{"formula": "the reaction BN* → B* + N* on Mo(110)", "xc": "harmonic transition-state theory on rev-vdW-DF2", "remark": "this method missed its lab check on barriers", "decadic logarithm of the forward rate coefficient in s⁻¹ at 200 °C": -0.9, "decadic logarithm of the forward rate coefficient in s⁻¹ at 300 °C": 1.6, "decadic logarithm of the forward rate coefficient in s⁻¹ at 400 °C": 3.3, "log10 of the reverse rate constant in s⁻¹ at 300 °C, per site at unit coverages": 5.3}
{"formula": "cyclo[C(C(C)(CH₃))CHCHC(CH₂)CHCH]* + O* → cyclo[C(C(C)(CH₃))CHCC(CH₂)CHCH]* + OH* on Ru(0001)", "xc": "harmonic transition-state theory on RPBE//rev-vdW-DF2", "common logarithm of the rate constant of the forward reaction in s⁻¹ per site, at 200 °C and unit coverages": -5.4, "common logarithm of the rate constant of the forward reaction in s⁻¹ per site, at 300 °C and unit coverages": -2.1, "common logarithm of the rate constant of the forward reaction in s⁻¹ per site, at 400 °C and unit coverages": 0.2, "log10 of the reverse rate constant in s⁻¹ at 300 °C, per site at unit coverages": 6.4}